Compound & Case & Method & Remark & Result \\
\hline
amorphous indium-zinc oxide (1:5 In:Zn) & O atom (bonded to 1 In and 3 Zn; 2.98 Å from the defect) at an O vacancy holding two H (charge 0; as two H on metals; the missing O was bonded to 3 In; nearest metals In at 2.0 Å, In at 2.3 Å, In at 2.8 Å, Zn at 3.5 Å and Zn at 3.6 Å) & HSE06 on r2SCAN geometries & such values missed their lab check; a learned potential made the glass; the sign means little, as η is near 1 & ¹⁷O quadrupole coupling C_Q (eQV_zz/h) 1.79 MHz \\
polar orthorhombic (Pca21) Hf0.5Zr0.5O2 with Er on 6.25% of the cation sites and compensating vacancies on 1.56% of the O sites & (001) film at -2% biaxial strain, one quasi-random Hf15Zr15Er2O63 cell & r2SCAN+rVV10 & - & effective coordination number around O 3.4; average bond length l$_{av}$ of O 2.124 Å \\
amorphous Si2N2O with 1.7 NH2, 3.4 OH and 3.4 NH per nm² & MoCl5 adsorbed on a full inhibitor layer of (dimethylamino)trimethylsilane (bound by SiMe3(NMe2) + H* → SiC3H9* + C2H7N; 2.5 per nm²), less one molecule per cell,, 1.18 nm² cell, gas at 10 Pa & transition-state theory on r2SCAN+rVV10 & not checked against measurements; one patch of a glass that a learned potential made; the slab has a lower form; with estimated vibrations & log10(equilibrium coverage) of the molecularly adsorbed species at 400 °C, as a fraction of sites and with reactions neglected -8.1 \\
B-niobium pentoxide & ruthenium dopant on a niobium site ($\mathrm{Ru_{Nb}}$) & HSE06 & a further charge may be stable & highest stable charge state 3 e; lower limit of the stable charge states -3 e \\